r²SCAN gives ordered CuSe0.5S0.5 (P4/nmm, no. 129) a photon-energy span of the optically clear window above the lowest-lying plasmon mode of 0.06 eV, a hyperbolic bandwidth of 0.00 eV, a C*ab of 36, a CIELAB lightness of 48, a redness (a*) of 34 and a b* of -12.
r²SCAN predicts that MgTaN2 (R-3m) has a photon-energy span of the optically clear window above the lowest-lying plasmon mode of 0.45 eV, a hyperbolic bandwidth of 1.03 eV, a C*ab of 46, a CIELAB lightness of 58, a redness (a*) of 45 and a b* of 11.
r2SCAN+rVV10 gives Ge3Te2S6 (Cccm, no. 66) a photon-energy span of the optically clear window above the lowest-lying plasmon mode of 1.11 eV, a hyperbolic bandwidth of 1.72 eV, a C*ab of 23, a CIELAB lightness of 51, a redness (a*) of 17 and a b* of 15.
r²SCAN predicts that CaZr3N4 (Pm-3m) has a photon-energy span of the optically clear window above the lowest-lying plasmon mode of 0.30 eV, a hyperbolic bandwidth of 0.00 eV, a C*ab of 55, a CIELAB lightness of 60, a redness (a*) of 53 and a b* of 15.
r²SCAN predicts that Sr4La5C18 (P4/mmm) has a photon-energy span of the optically clear window above the lowest-lying plasmon mode of 0.60 eV, a hyperbolic bandwidth of 0.00 eV, a C*ab of 46, a CIELAB lightness of 40, a redness (a*) of 43 and a b* of 16.
r²SCAN predicts that Ti3Mg6O5N4 (P-3m1, no. 164) has a photon-energy span of the optically clear window above the lowest-lying plasmon mode of 0.38 eV, a hyperbolic bandwidth of 0.69 eV, a C*ab of 16, a CIELAB lightness of 35, a redness (a*) of 0.00 and a b* of -16.
r²SCAN gives BaSeF (C2/m, no. 12) a photon-energy span of the optically clear window above the lowest-lying plasmon mode of 0.92 eV, a hyperbolic bandwidth of 1.41 eV, a C*ab of 11, a CIELAB lightness of 30, a redness (a*) of -1 and a b* of -10.
r²SCAN gives HfScZn6N6 (P-3m1, no. 164) a photon-energy span of the optically clear window above the lowest-lying plasmon mode of 0.00 eV, a hyperbolic bandwidth of 0.13 eV, a C*ab of 6, a CIELAB lightness of 51, a redness (a*) of 2 and a b* of -6.
r²SCAN gives ScMg3O4 (Pm-3m, no. 221) a photon-energy span of the optically clear window above the lowest-lying plasmon mode of 4.49 eV, a hyperbolic bandwidth of 0.00 eV, a C*ab of 110, a CIELAB lightness of 65, a redness (a*) of 44 and a b* of 101.
r²SCAN predicts that InHgO2 (R-3m, no. 166) has a photon-energy span of the optically clear window above the lowest-lying plasmon mode of 1.56 eV, a hyperbolic bandwidth of 0.42 eV, a C*ab of 10, a CIELAB lightness of 52, a redness (a*) of 0.00 and a b* of -10.
r²SCAN gives Cu2H (P-3m1, no. 164) a photon-energy span of the optically clear window above the lowest-lying plasmon mode of 0.00 eV, a hyperbolic bandwidth of 0.39 eV, a C*ab of 15, a CIELAB lightness of 82, a redness (a*) of -3 and a b* of 14.
r²SCAN gives ordered MgHf0.5Zr1.5N3 (C2/m, no. 12) a photon-energy span of the optically clear window above the lowest-lying plasmon mode of 0.00 eV, a hyperbolic bandwidth of 0.00 eV, a C*ab of 26, a CIELAB lightness of 38, a redness (a*) of 18 and a b* of -19.